Re₂N (space group P6₃/mmc)
functional: r2SCAN meta-GGA
net magnetic moment: 0.00 μB/atom

vacancy-ordered double perovskite Rb2SnBr6 (space group Fm-3m)
functional: vdW-DF-cx
formation energy: -1.25 eV/atom

lithium gallium diselenide (LiGaSe₂) (space group P4₁2₁2)
functional: r2SCAN+rVV10
calculated band gap: 2.58 eV
experimental value: LiGaSe2 (Pna21): band gap 3.34 eV (single crystal, 298 K)

InSnTe (space group R3̄m)
functional: r2SCAN+rVV10
net magnetic moment: 0.00 μB/atom